Calculated properties

We ran MACE-MPA-0 (machine-learned potential) on CoAg3Cu2 (C2/m) and found that its bulk modulus K is 107 GPa.
We ran DFT (PBEsol) on tetragonal Mg1 P2 Pd5 Y1 (P4/mmm) and found that its bulk modulus K is 152 GPa.
When monoclinic Mn3 O6 Re1 (P2$_{1}$/c) is calculated with DFT (PBEsol) (remark: not the ground state; doubtful), the bulk modulus K is 181 GPa.
We ran PET-OMat-S (machine-learned potential) on tetragonal C4 Cr4 Mo2 Nb1 Zr1 (I4mm) and found that its bulk modulus K is 238 GPa.
When Li6Zn5Sn (Immm) is calculated with DFT (PBEsol), the bulk modulus K is 39 GPa.
When monoclinic Cl1 I2 Rh1 (C2/m) is calculated with rVV10, the bulk modulus K is 23 GPa.
When Ba2CaLaTe4 (P2/m) is calculated with DFT (r2SCAN), the bulk modulus K is 39 GPa.
We ran PET-OMat-S (machine-learned potential) on tetragonal Al1 Cu4 Y5 (P4/mmm) and found that its bulk modulus K is 67 GPa.
We ran SevenNet-l3i5 (machine-learned potential) on VFe2Pt2 (C2/m) (remark: doubtful: it relaxed to a cell whose proportions differ from the given one's by over 8%) and found that its bulk modulus K is 212 GPa.
When tetragonal Bi2 Br1 Cl1 O8 Sb4 (I4/mmm) is calculated with SevenNet-0 (machine-learned potential), the bulk modulus K is 59 GPa.
When orthorhombic Al3 Ge2 La1 Lu2 Ni1 (Amm2) is calculated with PET-OMat-S (machine-learned potential), the bulk modulus K is 83 GPa.
We ran MACE-MPA-0 (machine-learned potential) on HfTi7N8 (C2/m) and found that its bulk modulus K is 250 GPa.
When trigonal Co11 Pd3 (P3m1) is calculated with SevenNet-l3i5 (machine-learned potential), the bulk modulus K is 209 GPa.
When rhombohedral Ir1 Lu6 O12 (R$\bar{3}$) is calculated with hybrid DFT (HSE06), the bulk modulus K is 161 GPa.
When orthorhombic Al1 Ga1 O5 Ti1 (Cmc2$_{1}$) is calculated with MACE-MPA-0 (machine-learned potential), the bulk modulus K is 157 GPa.
When Rb2K2CdP2 (R-3m) is calculated with DFT (PBEsol), the bulk modulus K is 16 GPa.
We ran DFT (r2SCAN) on tetragonal Ag5 Ti1 (P4/mmm) and found that its bulk modulus K is 109 GPa.
We ran PET-MAD-S 1.6 (machine-learned potential) on tetragonal Mo1 N1 Ti1 (P4/nmm) and found that its bulk modulus K is 238 GPa.
We ran DFT (PBEsol) on tetragonal C1 Hf3 N4 Zr2 (I4mm) and found that its bulk modulus K is 271 GPa.
We ran DFT (PBEsol) on trigonal La1 O6 Pb1 Sb1 (P312) and found that its bulk modulus K is 125 GPa.
When orthorhombic Al1 N1 V3 (Cmcm) is calculated with DFT (r2SCAN), the bulk modulus K is 192 GPa.
When Ba2SrAlO (P4/mmm) is calculated with hybrid DFT (HSE06), the bulk modulus K is 35 GPa.
We ran SevenNet-l3i5 (machine-learned potential) on MgCd2Hf3N6 (P31m) and found that its bulk modulus K is 167 GPa.
We ran DFT (PBEsol) on hexagonal Ga1 Ni1 Pt1 Sc1 (P6$_{3}$mc) and found that its bulk modulus K is 149 GPa.